At the r²SCAN on r²SCAN+rVV10 geometries level, a free-standing (100) film of 6 cation layers cut from polar orthorhombic (Pca21) Hf0.5Zr0.5O2 (polar axis c, Hf and Zr in alternate planes, 1×2 cell, bare, doped with 2 Sm for Hf and 1 O vacancy per 51 Å² cell, dopants in the outermost cation layer at the face with the lower vacuum level before doping) (remark: not checked against measurements; the doped film is only metastable) shows a ΔE_sol for host + bixbyite Sm2O3 → Sm-doped host + monoclinic HfO2 of 0.033 eV per Sm and a dopant-induced change in the vacuum energy difference across the slab (surface with higher E_vac before doping minus the opposite surface) of 1.36 eV.
At the LDA on r²SCAN+rVV10 geometries level, a freestanding rutile-type TiO2 (P42/mnm) nanosheet with (110) faces and a thickness of 6 cation layers (2×1 supercell, non-passivated, 2 Sm_Ti and 1 V_O in each 38 Å² cell, dopants placed in the outermost cation layer) (remark: not checked against measurements; includes a lasting rearrangement of the host) shows a solution energy (taking up bixbyite Sm2O3 and giving off rutile TiO2) of 0.194 eV per Sm and an E_vac offset change vs. undoped film (dopant-side face − far face) of -0.38 eV.
At the one-shot HSE06 on r²SCAN+rVV10 orbitals and geometries level, a free-standing (101) film of 6 cation layers cut from tetragonal (P42/nmc) ZrO2 (indexed on a 3.6 × 3.6 × 5.2 Å cell, bare, doped with 2 Sm for Zr and 1 O vacancy per 45 Å² cell, dopants in the middle layers) (remark: not checked against measurements; the doped film is only metastable) shows a ΔE_sol for host + bixbyite Sm2O3 → Sm-doped host + monoclinic ZrO2 of -0.219 eV per Sm.